Simulation summary

We ran r2SCAN+rVV10 on the band of the torsion of OH bonded to Si (one mode per cell) at the reacting site after the step Hf-O-H* + ZrCl4 → Hf-O-ZrCl3* + HCl (earlier: HfCl4 binds at O-H and loses Cl as HCl, then H2O replaces the grafted group's Cl with OH, releasing HCl (three times)) on α-cristobalite SiO₂(101) with a single-silanol density of 4.9 nm⁻² (supercell cross-section 1.6 nm²) (remark: not checked against measurements; the product may have lower forms; less sure, as it couples to atoms that were held) and found that its out-of-plane IR intensity per cell is 0.2 km/mol.